Crystal  Space group  System  Functional  Remark  Result
TiAuIn  F-43m  (100) surface, half a plane of Au termination above TiIn, from the bulk band edges  r²SCAN  -  ionisation energy 4.63 eV
rock-salt AgF  Fm-3m  (100) surface, AgF termination above AgF  r²SCAN  -  directionally averaged tensile surface stress 1.4 N/m
BaAu2O4  I41/a  Au on Ba's site  r²SCAN with HSE06 band edges  further charges may be stable  number of unpaired electrons (q = 0) 1; number of unpaired electrons (q = -1) 0.00
Ce2NiSiI2  P3m1  -  r²SCAN+rVV10  -  theoretical band gap energy Eg of the free-standing monolayer 0.15 eV; theoretical monolayer minimum same-spin direct bandgap 0.26 eV; theoretical monolayer bandgap with SOC 0.10 eV
YCu4Au  F-43m  (100) surface, ending in Y over 2 Cu and, on the other side, ending in 2 Cu over Au  r²SCAN  -  mean specific surface energy 1.63 J m-2; mean tensile surface stress averaged over in-plane directions 1.7 N/m
HfO2  Pca21  La on Hf's site next to La on Hf's site  r²SCAN  the host may rearrange around La_Hf–La_Hf(+1); the host may rearrange around La_Hf(+1)  binding energy Eb for La_{Hf}^× + La_{Hf}^• → (La_{Hf}-La_{Hf})^• (> 0 is attractive) 0.07 eV
defect chalcopyrite ZnGa2Se4  I-4  Zn antisite on the Ga site (ZnGa), 2b position, fractional coordinates 0, 0, 0.5  r²SCAN with HSE06 band edges  further charges may be stable  FWHM at 300 K of the luminescence from electron capture by a centre of charge 0 0.33 eV
As2SeS2  P21/c  S monovacancy (VS), 4e site at (0.37, 0.63, 0.38), most favorable growth conditions for the defect  r²SCAN+rVV10 with HSE06 band edges  further charges may be stable  defect formation energy of the +2 charge state for EF at the valence band edge 0.02 eV; defect formation energy of the +1 charge state for EF at the valence band edge 0.49 eV; defect formation energy of the 0 charge state for EF at the valence band edge 0.90 eV
BaMg2P2  P-3m1  (10-11) surface, ending in Mg over P  r²SCAN+rVV10  -  surface energy per unit area 0.64 J m-2
Ge7Si9  P1  (1-20) surface, ending in Ge4Si4 over Ge3Si5, from the bulk band edges  r²SCAN  -  ionisation energy 4.86 eV
high-temperature BaGeO3  -  interstitial O (O_{i})  r²SCAN with HSE06 band edges  -  zero-phonon transition energy for hole capture by the q = -1 defect 2.96 eV; relaxation energy for hole capture in charge state -1 2.40 eV
Ca2RuO4  P21/c  (100) surface, O termination above Ca  r²SCAN  -  vertical relaxation of surface oxygen (negative towards the centre of the slab) -0.02 Å
Pd2US4  I41/a  (001) surface, ending in half a plane of Pd over 2 S  r²SCAN  -  surface energy per unit area 1.09 J m-2
BaSb2F8  C2/m  (100) surface, F termination above Sb, from the bulk band edges  HSE06  -  ionisation energy 8.28 eV
SrYF5  C2/c  S on the F site (SF), crystallographic site 4e, x/a = 0, y/b = 0.88, z/c = 0.25  r²SCAN with HSE06 band edges  further charges may be stable  FWHM at 300 K of the luminescence from electron capture by a centre of charge 0 0.76 eV
skutterudite Co2Ge3S3  -  (10-11) surface, Ge2S2 termination above GeS2, from the bulk band edges  HSE06  -  ionisation energy 5.09 eV
YNiGe  Pnma  (101) surface, ending in Y2NiGe over NiGe  r²SCAN  -  vertical relaxation of surface nickel (negative towards the centre of the slab) -0.52 Å; vertical relaxation of surface yttrium (negative towards the centre of the slab) -0.03 Å; vertical relaxation of surface germanium (negative towards the centre of the slab) -0.12 Å
Ba2Mg(BO3)2  R-3m  O vacancy  r²SCAN with HSE06 band edges  -  number of unpaired electrons (q = +2) 0.00; number of unpaired electrons (q = +1) 1; number of unpaired electrons (q = 0) 0.00; number of unpaired electrons (q = -1) 1; number of unpaired electrons (q = -2) 0.00
β′-Gd2Mo3O12  -  -  r²SCAN  -  formation energy -2.69 eV atom⁻¹
ZnGa2S4  P-42m  S antisite on the Zn site (SZn), growth conditions giving the lowest defect formation energy  r²SCAN with HSE06 band edges  further charges may be stable  E_form (EF at midgap) 1.84 eV
TaVO5  P4/n  (100) surface, O termination above O and TaVO  r²SCAN  -  surface energy per unit area 0.85 J m-2
LaRh  Cmcm  (110) surface, La termination above Rh  r²SCAN  -  E_vac − EF 2.37 eV
BiAl2S4  P4/nnc  (101) surface, half a plane of S termination above half a plane of Al, half a plane of S, S, Al, S and Bi  r²SCAN  -  surface energy per unit area 0.44 J m-2
Sr4Se3  R-3m  -  r²SCAN+rVV10  -  strain ε of the layer when freed from the bulk -0.7 %; bulk interlayer spacing 14.43 Å; nearest atom-pair distance across the interlayer gap 4.35 Å